{"formula": "Sc2Al", "sg": "P63/mmc", "xc": "PBEsol, Reuss's bound at 300 K", "Reuss lower bound on the bulk modulus at T = 300 K from GGA-PBEsol [GPa]": 71}
{"formula": "cubic SnAs2", "sg": "Pa-3, No. 205", "xc": "DFT (r2SCAN)", "magnetic moment [μB/atom]": 0.00}